Calculated properties

## Heusler Ni2TiGa (space group Fm-3m)
r2SCAN results
net magnetization: 0.00 Bohr magnetons per atom

## Ca23GeSb8(BO3)8 (space group P3, #143)
r2SCANh results
net magnetization: 0.00 Bohr magnetons per atom